DFT results

r²SCAN+rVV10 gives SrCaO2 (R-3m, no. 166) a magnetization M of 0.00 μ_B/atom.
PBE gives CaScGa (I4/mmm, no. 139) a magnetization M of 0.00 μ_B/atom.
r2SCAN predicts that YRuSi (Pnma, no. 62) has a magnetization M of 0.00 μ_B/atom.
r2SCAN gives LaGaSb2 (C222_1, no. 20) a magnetization M of 0.00 μ_B/atom.
r2SCAN predicts that Sr2CuNiN2 (P21/m) has a magnetization M of 0.00 μ_B/atom.
r2SCAN gives B4CO4 (I-4, no. 82) a magnetization M of 0.00 μ_B/atom.
PBE gives PbTaSe2 (P-6m2, no. 187) a magnetization M of 0.00 μ_B/atom.
r2SCAN predicts that CsLiTl2O4 (P2/m) has a magnetization M of 0.00 μ_B/atom.